DFT results

crystal; space group; system; method; remark; magnetization M [μB per atom]; observed
Mn₂AgAl; P4/mmm, tetragonal; antiferromagnetic order between adjacent (110) planes; r2SCAN; -; 0.00; -
cobalt aluminide; R3̄m, rhombohedral; -; PBE; -; 0.34; -
MnNiCl₄; P4/nbm, tetragonal; -; optB86b-vdW; -; 0.50; -
ScTiO₃; R3̄c, rhombohedral; -; PBEsol; -; 0.19; -
SrVMn₂O₇; Pmmn, orthorhombic; -; r2SCAN; -; 0.64; -
CoRh; P3m1; on the lattice of CoFe; PBEsol; -; 0.72; -
CdCoF₄; P4/mmm, tetragonal; -; r2SCAN; -; 0.00; -
Ni₅Au₂; C2/m, monoclinic; -; PBEsol; -; 0.40; -
Fe₃Co₂Ni₃; P4̄m2, tetragonal; -; r2SCAN; -; 1.72; -
LiVF₄; I4₁md, tetragonal; biaxial ε∥ = +1.2%, (100) plane; PBE; -; 0.33; -
CuMnP; P4/nmm, tetragonal; uniaxial strain ∥ [100]: +2.4%; r2SCAN; -; 0.00; -
Cr3InN4; Pm-3m; -; LDA; not the ground state; 0.93; -
Cs₃NiF₆; P1̄, triclinic; -; PBE+U; -; 0.30; -
VCo₂Pb; Fm3̄m, cubic; -; LDA; -; 0.66; -
Fe₂PCl; P4̄m2, tetragonal; -; PBE; -; 1.02; -
Li₂FeTe₂; P4̄m2, tetragonal; +1% (001) biaxial strain, out-of-plane dimension fixed; PBE; not the ground state; 0.80; -
VSi₅C₆; P3m1, trigonal; -; RPBE; -; 0.07; -
MnFeCo₃Ni₃; R3̄m, rhombohedral; biaxial ε∥ = -0.8%, (0001) plane; PBE; -; 1.37; -
Sr₂LaRuO₆; R3̄, rhombohedral; -; LAK; -; 0.30; -
V₂Te₃; R3̄, rhombohedral; +2% (0001) biaxial strain, out-of-plane dimension fixed; PBEsol; -; 0.81; -
LaFeS3; Pm-3m; -; PBE; -; 0.53; -
ScFeBC; P4mm; -; LDA; -; 0.35; -
MgP₂Cr₂O₁₀; P1, triclinic; in the unit cell of MgP₂Mo₂O₁₀; PBE; -; 0.27; -
CdCl2-type NiCl2; R-3m; -1.5% biaxial strain in the (0001) plane; LDA; -; 0.67; -
Fe3NiB2; Cmcm; +2% biaxial strain in the (001) plane, other dimensions held; r2SCAN; -; 1.23; -
Fe₂Co₂PtAu₃; P4mm, tetragonal; -; r2SCAN; -; 1.30; -
L12 Pt₃Fe; Pm3̄m, cubic; -; r2SCAN; not the ground state; 1.19; Pt3Fe (disordered, Fm-3m): saturation moment per atom 1 μB (disordered by plastic deformation, 24.9 at.% Fe)
LiCoPbO₄; Imma, orthorhombic; -; r2SCAN; -; 0.00; -
MnBiGaTe₄; -; nanosheet, in the unit cell of MnBiInTe₄; RPBE; -; 0.66; -
FeNbAs₂Cl₂; P6̄m2, hexagonal; antiferromagnetic order between adjacent (101̄0) planes; PBEsol; -; 0.00; -
MnCoPtNi; Pmmm, orthorhombic; -; revPBE; -; 1.13; -
H₂FeO₂; -; nanosheet, biaxial strain ε∥ = -1%; LDA; -; 0.80; -